(2×1)-reconstructed Si(100) with each dimer atom capped by a single H compared with amorphous SiO2 bearing 4.1 OH/nm², initial uptake of tetraisopropoxohafnium with no inhibitor, precursor partial pressure 10 Pa; transition-state theory on r²SCAN+rVV10 (no better than guessing on published processes) (remark: this method missed its lab check on sticking probabilities; first steps on ideal surfaces, not a film's selectivity; one patch of a glass that a learned potential made; the slab has a lower form; this approach missed its lab check on selectivity); log10 of the uptake rate on H-terminated Si over that on SiO2 (350 °C) -10.6